rhombohedral IrSr$_4$S$_6$ (R$\bar{3}$c) | DFT-r2SCAN | density 4.630 g/cm³ | mean distance to the nearest neighbour 2.638 Å | lattice constant a 11.39 Å | lattice constant c 14.09 Å | mean distance from Sr to its 6 nearest neighbours 3.031 Å
monoclinic PtPd$_3$Si$_8$ (C2/m) | DFT-r2SCAN | density 6.442 g/cm³ | mean distance to the nearest neighbour 2.396 Å | lattice constant a 11.44 Å | lattice constant b 5.564 Å | lattice constant c 8.277 Å | β of the conventional cell 133.7 °
monoclinic ordered MnP$_{0.25}$Sb$_{0.25}$As$_{0.5}$ (Cm) | DFT-PBEsol | density 7.792 g/cm³ | mean distance to the nearest neighbour 2.335 Å | lattice constant a 10.91 Å | lattice constant b 6.743 Å | lattice constant c 8.146 Å | β of the conventional cell 132.0 °
cubic ordered Na$_{0.25}$Li$_{0.75}$TiIrSn (P$\bar{4}$3m) | DFT-HSE06 | density 9.856 g/cm³ | mean distance to the nearest neighbour 2.709 Å | lattice constant a 6.293 Å | mean distance from Li to its 8 nearest neighbours 2.716 Å | mean distance from Na to its 8 nearest neighbours 2.753 Å
orthorhombic Ni$_4$Co$_2$TaTi (Pmm2) | DFT-PBEsol | density 10.42 g/cm³ | mean distance to the nearest neighbour 2.522 Å | mean distance from Ni to its 12 nearest neighbours 2.544 Å
orthorhombic NiMg$_2$S$_3$O (Amm2) | DFT-r2SCAN | density 3.260 g/cm³ | mean distance to the nearest neighbour 2.120 Å | lattice constant a 3.423 Å | lattice constant b 8.825 Å | lattice constant c 7.402 Å | mean distance from O to its 4 nearest neighbours 2.041 Å
monoclinic Bi$_6$Se$_4$S$_2$Te$_3$ (Cm) | HSE06+D3 | density 7.346 g/cm³ | mean distance to the nearest neighbour 2.880 Å | lattice constant a 7.263 Å | lattice constant b 12.57 Å | lattice constant c 10.27 Å | β of the conventional cell 103.6 °
NaLa2TlSe3S (Pm) | DFT-PBEsol | density 5.558 g/cm³ | mean distance to the nearest neighbour 2.976 Å | lattice constant a 7.487 Å | lattice constant b 4.311 Å | lattice constant c 7.641 Å | β of the conventional cell 110.3 °
cubic YLa$_3$Po$_4$ (Pm$\bar{3}$m) | DFT-r2SCAN | density 7.824 g/cm³ | mean distance to the nearest neighbour 3.289 Å | lattice constant a 6.579 Å | mean distance from La to its 6 nearest neighbours 3.289 Å | mean distance from Y to its 6 nearest neighbours 3.289 Å
orthorhombic Mg$_2$HgSnS$_3$Te (Imm2) | DFT-r2SCAN | density 5.203 g/cm³ | mean distance to the nearest neighbour 2.648 Å | lattice constant a 5.385 Å | lattice constant b 5.429 Å | lattice constant c 25.84 Å | mean distance from Hg to its 4 nearest neighbours 2.815 Å
monoclinic InGa$_5$Sb$_3$BiAs$_2$ (Pm) | DFT-r2SCAN | density 5.832 g/cm³ | mean distance to the nearest neighbour 2.574 Å | lattice constant a 6.052 Å | lattice constant b 4.300 Å | lattice constant c 12.99 Å | β of the conventional cell 90.09 °
tetragonal HfCs$_2$Br$_4$ClI (I4mm) | DFT-r2SCAN | density 4.509 g/cm³ | mean distance to the nearest neighbour 2.889 Å | lattice constant a 7.856 Å | lattice constant c 11.05 Å | mean distance from Br to its nearest neighbour 2.611 Å | mean distance from Cl to its nearest neighbour 2.422 Å
In3GaS6 (P1) | DFT-r2SCAN | density 3.918 g/cm³ | mean distance to the nearest neighbour 2.346 Å | lattice constant a 6.800 Å | lattice constant b 6.858 Å | lattice constant c 7.423 Å | mean distance from Ga to its 4 nearest neighbours 2.298 Å
tetragonal ordered Ti$_4$Mo$_{0.5}$W$_{0.5}$Rh$_3$ (I4/mmm) | DFT-r2SCAN | density 8.835 g/cm³ | mean distance to the nearest neighbour 2.665 Å | lattice constant a 4.423 Å | lattice constant c 24.59 Å | mean distance from Mo to its 8 nearest neighbours 2.685 Å | mean distance from W to its 8 nearest neighbours 2.685 Å
monoclinic Ni$_3$CoMo$_2$Si$_6$ (Pm) | DFT-r2SCAN | density 6.071 g/cm³ | mean distance to the nearest neighbour 2.321 Å | lattice constant a 6.541 Å | lattice constant b 3.777 Å | lattice constant c 6.942 Å | β of the conventional cell 108.3 °
InZr5N4 (C2/m) | DFT-r2SCAN | density 7.033 g/cm³ | lattice constant b 3.291 Å | lattice constant c 6.615 Å | β of the conventional cell 103.6 ° | mean distance from Zr to its 3 nearest neighbours 2.287 Å
orthorhombic NbLu$_2$LaO$_7$ (Cmcm) | DFT-HSE06 | density 7.867 g/cm³ | mean distance to the nearest neighbour 2.078 Å | lattice constant a 10.51 Å | lattice constant b 7.399 Å | lattice constant c 7.529 Å | mean distance from La to its 4 nearest neighbours 2.416 Å
orthorhombic Pb$_2$AuPt$_5$La$_8$ (Fmm2) | DFT-r2SCAN | density 10.12 g/cm³ | mean distance to the nearest neighbour 3.025 Å | lattice constant a 8.391 Å | lattice constant b 9.220 Å | lattice constant c 22.90 Å | mean distance from Au to its 9 nearest neighbours 3.136 Å
Cu6Pd2Sn3 (C2/m) | DFT-r2SCAN | density 9.670 g/cm³ | mean distance to the nearest neighbour 2.685 Å | lattice constant a 8.696 Å | lattice constant b 3.895 Å | lattice constant c 9.972 Å | β of the conventional cell 104.9 °
tetragonal AgLi$_2$PSe$_4$ (I$\bar{4}$2m) | DFT-HSE06 | density 4.169 g/cm³ | mean distance to the nearest neighbour 2.351 Å | lattice constant a 5.898 Å | mean distance from Li to its 4 nearest neighbours 2.515 Å | mean distance from Ag to its 4 nearest neighbours 2.726 Å
monoclinic Sb$_3$AsSe$_8$ (Cm) | r2SCAN+D3(BJ) | density 5.546 g/cm³ | mean distance to the nearest neighbour 2.487 Å | lattice constant a 16.14 Å | lattice constant b 4.001 Å | lattice constant c 12.10 Å | β of the conventional cell 124.8 °
rhombohedral Ru$_3$CrTa$_2$ (R$\bar{3}$m) | DFT-PBEsol | density 13.56 g/cm³ | mean distance to the nearest neighbour 2.572 Å | lattice constant a 5.105 Å | lattice constant c 11.67 Å | mean distance from Ru to its 12 nearest neighbours 2.712 Å
tetragonal AuCuRb$_{10}$O$_4$Te$_2$ (I4/mmm) | DFT-r2SCAN | density 3.950 g/cm³ | mean distance to the nearest neighbour 2.623 Å | lattice constant a 8.017 Å | lattice constant c 18.76 Å | mean distance from Cu to its 2 nearest neighbours 1.797 Å | mean distance from Au to its 2 nearest neighbours 2.006 Å
rhombohedral ordered RbAu$_3$Sn$_{0.5}$Si$_{0.5}$ (R3m) | DFT-r2SCAN | density 9.702 g/cm³ | mean distance to the nearest neighbour 2.714 Å | lattice constant a 6.966 Å | lattice constant c 18.32 Å | mean distance from Si to its 6 nearest neighbours 2.503 Å | mean distance from Sn to its 6 nearest neighbours 2.747 Å